## Ba8Al16O31 (space group P1)
HSE06, with a core hole and no reference results
mean O 1s core-level binding energy from HSE06 core-hole calculations: 529.27 eV

## Y2Ti3O9 (space group Pnma)
HSE06, with a core hole and no reference results
mean O 1s core-level binding energy from HSE06 core-hole calculations: 526.24 eV